Compound, Symmetry, Theory, ΔE_f [eV per atom]
Sc5ON4, "I4/m, #87", DFT-r2SCAN, -2.5
MoTa3S6, "P63/mcm, #193", r2SCAN+rVV10, -1.2